SnReSe$_{4}$ (P3m1, #156), same cell size and shape as SnReS$_{4}$ / DFT-PBE / density of states within about 0.2 eV of the Fermi energy: 0.577 states/eV per atom / spin polarisation near the Fermi level: 67.34 % / max. atomic spin moment m$_{s}$: 0.865 Bohr magnetons
BaSnTi2O6 (P4/mmm) / HSEsol / calculated smallest direct gap: 2.526 eV
ordered InSe$_{0.75}$S$_{0.25}$ (P3m1, #156), +0.5% uniaxial deformation along [1$\bar{1}$00] / HSE06@PBE / calculated smallest direct gap: 0.988 eV
YSc$_{2}$BN$_{4}$ (I4/mmm, #139) / DFT-PBEsol / incompressibility: 169 GPa